Simulation summary

| Crystal | Symmetry | System | Theory | Bulk modulus [GPa] |
|---|---|---|---|---|
| Au7Co | Fm-3m | on the lattice of Ir7Co | SevenNet-l3i5 (machine-learned potential) | 364 |